DFT results

hybrid DFT (HSE06) gives Na substituting for Bi (site 2 of 2) in rhombohedral BaBiO3 in R-3 (1 in 8) a calculated widest gap near the Fermi level of 0.586 eV.
DD-RSH-CAM gives BaZrSiO₅ in C2/c, No. 15 a calculated widest gap near the Fermi level of 7.462 eV and a calculated gap between filled and empty levels of 7.462 eV.
hybrid DFT (HSE06) predicts that a neutral selenium vacancy (V_Se) (next to 3 Hf) in a sheet of Hf₂ZrSe₆ (supercell of 27 atoms) has a calculated widest gap near the Fermi level of 1.433 eV.
DFT (r2SCAN) predicts that Al substituting for Mg (site 1 of 3) in Mg5Zn3O8 in R-3m (6.67% Al) has a calculated widest gap near the Fermi level of 2.332 eV and a calculated gap between filled and empty levels of 0.000 eV.
LC-ωPBE gives potassium sodium niobate in Pm, No. 6 a calculated widest gap near the Fermi level of 8.670 eV and a calculated gap between filled and empty levels of 8.670 eV.
hybrid DFT (HSE06) predicts that a neutral germanium vacancy (V_Ge) (next to 2 Ge and 2 Si) in ordered Ge₀.₆Si₀.₄ in I4₁/amd, No. 141 (supercell of 30 atoms) (remark: doubtful: a label or description may not fit the structure that was computed) has a calculated widest gap near the Fermi level of 0.204 eV and a calculated gap between filled and empty levels of 0.000 eV. As measured, Ge0.6Si0.4 (alloy, amorphous) has an optical gap of 1.41 eV (film, hydrogenated alloy).
DFT (LDA) predicts that arsenic incorporated on the tellurium sublattice (As_Te) (site 1 of 3) in Cd₆STe₅ in C222, No. 21 (1/20 substitution) has a calculated widest gap near the Fermi level of 0.397 eV and a calculated gap between filled and empty levels of 0.000 eV.
DD-r2SCANH predicts that tin incorporated on the hafnium sublattice (Sn_Hf) (site 2 of 2) in ordered Hf₀.₈Zr₀.₂S₂ in P3̄m1, No. 164 (1/12 substitution) has a calculated widest gap near the Fermi level of 1.520 eV and a calculated gap between filled and empty levels of 1.520 eV.